First-principles data

Compound & Symmetry & System & Theory & Result \\
\hline
ScRhNi2B & No. 123 & neutral O_i center, 30-atom cell & HSE12 & density of states within about 0.4 eV of the Fermi level 0.325 states/eV per atom \\
MoNiAl10 & No. 148 & Mn_Ni center, 1 in 4 & SOGGA & density of states within about 0.4 eV of the Fermi level 0.472 states/eV per atom \\
NbW3S4Se4 & No. 187 & - & LDA & density of states within about 0.4 eV of the Fermi level 0.239 states/eV per atom \\
CrMnAs & No. 129 & Ti_Mn center, 1 in 8 & HSE06 & density of states within about 0.4 eV of the Fermi level 0.108 states/eV per atom; spin polarisation near the Fermi level -33.48 %; net spin moment of the cell 2.968 μB; largest spin moment on one atom 4.429 μB \\